Calculated properties

Task: estimate the ωB97M-V//r2SCAN+rVV10 result for pyridine adsorbed on amorphous HfO2 with 6.7 F per nm² (0.84 intact molecules per nm²) (remark: not checked against measurements; one small patch, and a learned potential made the glass; the surface is metastable, as it has a lower form).
Answer: adsorption energy, negative when adsorption is favourable -1.77 eV

Task: estimate the RPBE-D3//r2SCAN+rVV10 result for benzotriazole adsorbed on amorphous Si2N2O with 1.7 NH2, 3.4 OH and 3.4 NH per nm² (0.85 intact molecules per nm²) (remark: not checked against measurements; one small patch, and a learned potential made the glass; the surface is metastable, as it has a lower form).
Answer: adsorption energy, negative when adsorption is favourable -1.02 eV

Q: What does RPBE//rev-vdW-DF2 give for RuO2 on O-precovered Ru(0001) (9.8 O/nm²) (1.02 nm² surface supercell) (remark: the same calculation in rev-vdW-DF2 missed its lab check on clean surfaces)?
A: The surface binding energy of the adsorbate, E_b (negative if bound) is -2.58 eV and the E_ads − E_ads(clean surface), positive if weaker is 0.95 eV.

Q: What does vdW-DF2 give for SiHMe3 adsorbed on bare cubic TaN(100), distorted (0.65 intact molecules per nm²) (remark: the same calculation in r2SCAN+rVV10 missed its lab check; the thin slab distorts; the surface is metastable, as it has a lower form; at best metastable, as a reacted form is lower in r2SCAN+rVV10)?
A: The adsorption energy, negative when adsorption is favourable is -0.65 eV.

Task: estimate the RPBE-D3//r2SCAN+rVV10 result for SiHMe3 adsorbed on AlN(0001), with NH2 on three in four of the top Al atoms and NH3 on the rest (1.00 intact molecules per nm²) (remark: not checked against measurements; the slab has an unscreened polarization field).
Answer: adsorption energy, negative when adsorption is favourable -0.40 eV

Task: estimate the HSE06-D3//r2SCAN+rVV10 result for atomic H adsorbed on diamond(100)-(2×1), with one H on each dimer atom (at an adsorbate coverage of 0.99 per square nanometre) (remark: not checked against measurements).
Answer: adsorption energy, negative when adsorption is favourable -0.03 eV and adsorption energy per half H2 molecule consumed, free H2 as reference 2.24 eV

Q: What does rev-vdW-DF2 give for benzaldehyde adsorbed on Mo(110), with half a layer of O in threefold hollows (2×1) (0.89 intact molecules per nm²) (remark: not checked against measurements)?
A: The adsorption energy, negative when adsorption is favourable is -1.49 eV.

Task: estimate the r2SCAN+rVV10 result for hydroxylated bixbyite In2O3(111) (3.4 bridging OH per nm²) with adsorbed N2O (0.56 intact molecules per nm²) (remark: not checked against measurements).
Answer: adsorption energy, negative when adsorption is favourable -0.42 eV

Task: estimate the r2SCAN+rVV10 result for atomic F adsorbed on clean Ni(111) (at an adsorbate coverage of 1.20 per square nanometre) (remark: this method missed its lab check).
Answer: adsorption energy, negative when adsorption is favourable -4.30 eV and adsorption energy per half F2 molecule consumed, free F2 as reference -3.44 eV

Task: estimate the r2SCAN+rVV10 result for SiH4 adsorbed on fluorinated β-Ga2O3(010), with 2.9 terminal F and 8.7 bridging F per nm² (coverage 0.73 per nm², intact) (remark: not checked against measurements; the surface is metastable, as it has a lower form).
Answer: adsorption energy, negative when adsorption is favourable -0.64 eV

Q: What does r2SCAN+rVV10//rev-vdW-DF2 give for adsorbed CO on Si-terminated Mo3Si(110) (remark: the same calculation in rev-vdW-DF2 missed its lab check)?
A: The surface binding energy of the adsorbate, E_b (negative if bound) is -1.72 eV and the E_form (ref. CH4(g), H2O(g), H2(g)) is 1.35 eV.

Q: What does HSE06-D3//r2SCAN+rVV10 give for RuO4 adsorbed on bare bixbyite Y2O3(111) (coverage 0.52 per nm², intact) (remark: not checked against measurements; the program warned about an electronic state; the gap nearly closes, so it's sensitive to the cell and method)?
A: The adsorption energy, negative when adsorption is favourable is -1.34 eV.

Q: What does RPBE-D3//r2SCAN+rVV10 give for dicobalt hexacarbonyl tert-butylacetylene adsorbed on a free monolayer of WSe2 (0.66 intact molecules per nm²) (remark: not checked against measurements)?
A: The adsorption energy, negative when adsorption is favourable is -0.90 eV.

Q: What does HSE06-D3//r2SCAN+rVV10 give for ZrCl4 adsorbed on the clean α-Al2O3(0001) surface (0.73 intact molecules per nm²) (remark: not checked against measurements)?
A: The adsorption energy, negative when adsorption is favourable is -4.66 eV.

Task: estimate the RPBE//rev-vdW-DF2 result for CO on O-precovered Rh(211) (15.0 O/nm²) (1.07 nm² surface supercell) (remark: the same calculation in rev-vdW-DF2 missed its lab check on clean surfaces; an adsorbed state may be short-lived; the search may have missed a lower arrangement of the layer).
Answer: surface binding energy of the adsorbate, E_b (negative if bound) -0.43 eV and E_ads − E_ads(clean surface), positive if weaker 1.32 eV

Task: estimate the RPA@PBEsol//r2SCAN+rVV10 result for HCl adsorbed on bare hexagonal La2O3(0001) (coverage 0.83 per nm², intact) (remark: not checked against measurements; at best metastable, as a reacted form is lower in r2SCAN+rVV10).
Answer: adsorption energy, negative when adsorption is favourable -0.20 eV

Q: What does optB88-vdW//rev-vdW-DF2 give for Al(N(CH3)2)Br2 adsorbed on Al-terminated γ-TiAl(110) (remark: the same calculation in rev-vdW-DF2 missed its lab check)?
A: The surface binding energy of the adsorbate, E_b (negative if bound) is -2.53 eV and the energy of formation from Al(s), HBr(g), CH4(g), NH3(g) and H2(g) is -3.35 eV.

Q: What does rev-vdW-DF2//r2SCAN+rVV10 give for OH adsorbed on bare InP(110) (coverage 0.68 per nm², intact) (remark: the same calculation in r2SCAN+rVV10 missed its lab check)?
A: The adsorption energy, negative when adsorption is favourable is -2.31 eV.

Task: estimate the HSE06-D3//r2SCAN+rVV10 result for EtOH adsorbed on fluorinated anatase TiO2(101), with 5.2 terminal F and 5.2 bridging F per nm² (0.86 intact molecules per nm²) (remark: not checked against measurements).
Answer: adsorption energy, negative when adsorption is favourable -0.55 eV

Task: estimate the HSE06-D3//r2SCAN+rVV10 result for H2S adsorbed on Si(111)-(1×1)-Cl with monolayer Cl termination of the top Si atoms (0.87 intact molecules per nm²) (remark: not checked against measurements).
Answer: adsorption energy, negative when adsorption is favourable -0.17 eV

Q: What does ωB97M-V//r2SCAN+rVV10 give for COS adsorbed on amorphous SiO2 with 4.1 OH per nm² (coverage 0.69 per nm², intact) (remark: the same calculation in r2SCAN+rVV10 missed its lab check; one small patch, and a learned potential made the glass; the surface is metastable, as it has a lower form)?
A: The adsorption energy, negative when adsorption is favourable is -0.47 eV.

Task: estimate the ωB97M-V//r2SCAN+rVV10 result for HF on the (0001) face of β-Si3N4 with surface densities of 6.0 nm⁻² F and 6.0 nm⁻² NH (0.67 intact molecules per nm²) (remark: not checked against measurements).
Answer: adsorption energy, negative when adsorption is favourable -0.33 eV

Task: estimate the ωB97M-V//r2SCAN+rVV10 result for NO on fluorinated monoclinic ZrO2(-111) with 18.0 F/nm² (0.75 intact molecules per nm²) (remark: not checked against measurements; the surface is metastable, as it has a lower form).
Answer: adsorption energy, negative when adsorption is favourable -0.39 eV

Q: What does optB88-vdW//rev-vdW-DF2 give for adsorbed Al(CH3)ClI on Al-terminated Al3Ta(110) (remark: the same calculation in rev-vdW-DF2 missed its lab check)?
A: The surface binding energy of the adsorbate, E_b (negative if bound) is -2.09 eV and the energy of formation from Al(s), CH4(g), HCl(g), HI(g) and H2(g) is -3.73 eV.

Q: What does r2SCAN+rVV10//rev-vdW-DF2 give for N2 on the Ru/Si-terminated CsCl-type RuSi(110) surface (remark: the same calculation in rev-vdW-DF2 missed its lab check)?
A: The surface binding energy of the adsorbate, E_b (negative if bound) is -0.59 eV and the formation energy (reference species: NH3(g), H2(g)) is 1.40 eV.

Q: What does ωB97M-V//r2SCAN+rVV10 give for hexafluoroacetylacetone (enol) adsorbed on 4H-SiC(0001), with one OH on each top Si atom (coverage 1.02 per nm², intact) (remark: not checked against measurements; an idealized termination)?
A: The adsorption energy, negative when adsorption is favourable is -0.72 eV.

Task: estimate the rev-vdW-DF2 result for the CO adsorption complex on fully NH-terminated TiN(111), the NH sitting in the following N layer positions (1.08 intact molecules per nm²) (remark: not checked against measurements; an idealized termination; a bond of the surface opens).
Answer: adsorption energy, negative when adsorption is favourable -0.68 eV

Q: What does RPBE-D3//r2SCAN+rVV10 give for WF6 adsorbed on a free monolayer of MoS2 (coverage 0.72 per nm², intact) (remark: not checked against measurements)?
A: The adsorption energy, negative when adsorption is favourable is -0.31 eV.

Q: What does r2SCAN+rVV10//rev-vdW-DF2 give for Ir(acac)3 adsorbed on Ir(111) precovered with 23.6 B per nm² (1.61 nm² cell, acac: acetylacetonate) (remark: the same calculation in rev-vdW-DF2 missed its lab check on clean surfaces; the search may have missed a lower arrangement of the layer)?
A: The surface binding energy of the adsorbate, E_b (negative if bound) is -1.91 eV and the E_ads − E_ads(clean surface), positive if weaker is 1.15 eV.

Task: estimate the rev-vdW-DF2 result for Co(iPr-dad)2 adsorbed on Si-terminated CoSi2(111) (iPr-dad: 1,4-diisopropyl-1,4-diazabutadiene) (remark: this method missed its lab check).
Answer: surface binding energy of the adsorbate, E_b (negative if bound) -1.50 eV and E_form using solid Co and CH4, NH3 and H2 gases as references 14.52 eV

Task: estimate the r2SCAN+rVV10//rev-vdW-DF2 result for AlH3(N(CH3)3) adsorbed on Al-terminated RuAl(100) precovered with 14.9 Al per nm² (1.07 nm² surface supercell) (remark: the same calculation in rev-vdW-DF2 missed its lab check on clean surfaces; a bond is so stretched that an adsorbate may be little more than its pieces; an adsorbed state may be short-lived; the layer is metastable).
Answer: surface binding energy of the adsorbate, E_b (negative if bound) -1.25 eV and E_ads − E_ads(clean surface), positive if weaker 1.08 eV

Task: estimate the ωB97M-V//r2SCAN+rVV10 result for WOCl4 adsorbed on clean Ge(100)-(2×2), primitive cell, buckled dimers (0.78 intact molecules per nm²) (remark: the same calculation in r2SCAN+rVV10 missed its lab check; at best metastable, as a reacted form is lower in r2SCAN+rVV10).
Answer: adsorption energy, negative when adsorption is favourable -1.84 eV